monoclinic Ba3In2P4 [C2/c] | r2SCAN | theoretical density 4.64 g/cm3 | formation energy ΔEcp relative to the most competing phases -27 meV/atom | E_coh per atom 3.74 eV atom⁻¹
hexagonal Li8O6Si [P6_3cm] | r2SCAN+rVV10 | theoretical density 2.26 g/cm3 | formation energy ΔEcp relative to the most competing phases -3 meV/atom | E_coh per atom 4.68 eV atom⁻¹
rhombohedral NiSiSr2 [R3m] | r2SCAN | theoretical density 3.56 g/cm3 | formation energy ΔEcp relative to the most competing phases 50 meV/atom | E_coh per atom 3.60 eV atom⁻¹ | electronic density of states at the Fermi level N(EF) 0.94 per eV per atom
LiAg2Ge [Fm-3m] | r2SCAN | theoretical density 7.61 g/cm3 | formation energy ΔEcp relative to the most competing phases 48 meV/atom | electronic density of states at the Fermi level N(EF) 0.24 per eV per atom
cubic Re2Sc [Fd-3m] | r2SCAN | theoretical density 13.45 g/cm3 | formation energy ΔEcp relative to the most competing phases 33 meV/atom | E_coh per atom 6.72 eV atom⁻¹ | electronic density of states at the Fermi level N(EF) 0.62 per eV per atom
trigonal BaCoO6Te [P312] | r2SCAN+U+rVV10 | theoretical density 5.44 g/cm3 | formation energy ΔEcp relative to the most competing phases 5 meV/atom
pyrochlore iridate Ir2O7Y2 | r2SCAN | theoretical density 8.53 g/cm3 | formation energy ΔEcp relative to the most competing phases -26 meV/atom | E_coh per atom 6.16 eV atom⁻¹ | electronic density of states at the Fermi level N(EF) 0.25 per eV per atom
cubic GaO4P [F-43m] | PBEsol | theoretical density 2.42 g/cm3 | formation energy ΔEcp relative to the most competing phases 76 meV/atom [measured: GaO4P (P3121): density 3570 kg/m³]